CH2NH2 on N-terminated ε-TaN(10-11) by rev-vdW-DF2 → shortest C–Ta bond length between adsorbate and surface 2.36 angstrom, shortest N–Ta bond length between adsorbate and surface 2.18 angstrom, r(C–H) within the adsorbate 1.09 angstrom, r(C–N) within the adsorbate 1.49 angstrom, r(N–H) within the adsorbate 1.02 angstrom